crystal  case  functional  remark  C_Q(¹⁷O) [MHz]  η_Q
am-InGaZnO4  O atom (bonded to 2 In and 1 Ga; 3.50 Å from the defect) at interstitial H (charge -1; as a hydroxyl; nearest metals Zn at 2.3 Å, Ga at 2.3 Å, Ga at 2.5 Å, Ga at 2.6 Å and Zn at 2.9 Å)  r2SCAN  such values missed their lab check; a learned potential made the glass; it may ionize in a larger cell; metals trap two of the electrons, and in HSE06 such forms are almost never as stable as charge +1  4.17  0.64